Calculated properties

Compound, System, Theory, Remark, Hf–N separation at the saddle point for the bond that breaks [Å], Lower bound on ν_imag of the transition state [1/cm]
Pt(111) (clean surface), "reaction Hf(NEtMe)4 → Hf(NEtMe)3* + NEtMe* (Hf(NEtMe)4 = tetrakis(ethylmethylamido)hafnium), A = 1.07 nm² per cell", r2SCAN+rVV10, crowded by its periodic images; its electronic state is in doubt; the saddle may be that of another motion, 3.75, 124